r²SCAN+D3(BJ) run on chalcopyrite CuGaTe2 (I-42d), As substituting for Ga, 1 in 8 finished: substitution energy = 1.99 eV
r²SCAN+D3(BJ) run on monoclinic ordered Hf0.5Zr0.5SSe (P2/m, no. 10), P_Se (next to 3 Zr), 1 in 8 (remark: doubtful) finished: substitution energy = 2.31 eV
r²SCAN+SOC run on hexagonal MoAl5 (P6322, no. 182), W_Al (site 3 of 3), 1 in 30 (remark: doubtful: it includes the strain energy of another functional's geometry) finished: substitution energy = 1.34 eV
r²SCAN+rVV10 run on trigonal HfPt2S3Se3 (P3m1, no. 156), P_S (site 1 of 3), 1 in 12 finished: substitution energy = 0.68 eV
SevenNet-0 (machine-learned potential) run on monoclinic SrHOBr (C2/m, no. 12), S_O, 1 in 8 finished: substitution energy = 2.90 eV
r2SCAN run on rhombohedral Ba4PtO6 (R-3c, no. 167), Rh_Pt, 1 in 4 finished: substitution energy = -0.14 eV
MACE-MPA-0 (machine-learned potential) run on A15 Cr3Ir, Cd_Ir, 1 in 8 finished: substitution energy = 2.97 eV
HSE06 run on hexagonal SrNi2Ga9 (P6/mmm, no. 191), Cd_Ga (2-fold site), 1 in 18 (remark: doubtful: the cell's symmetry or starting geometry may have kept it from a lower structure) finished: substitution energy = 0.58 eV